[DFT-HSE06] oxygen interstitial (O_i) in a-InGaZnO4 quenched at a rate of 270 K/ps, at a site where it rests at charge 0 as a peroxide ion, with O bonded to In at 2.15 Å, In at 2.21 Å, Zn at 2.36 Å, and O bonded to Zn at 1.99 Å, Zn at 2.12 Å, Fermi level at the conduction band minimum, against ½O2 (remark: a learned potential made the glass; not checked against measurements, and a related check on crystals missed; one site in one model): formation energy (charge 0) = 0.71 eV, formation energy (charge -2) = -1.07 eV
[rev-vdW-DF2] Al(CH3)3Cl adsorbed on RuAl(110) exposing both Al and Ru atoms (remark: this method missed its lab check; some starts fell apart, so it may be short-lived): formation energy (against Al(s), CH4(g), HCl(g) and H2(g)) = -0.34 eV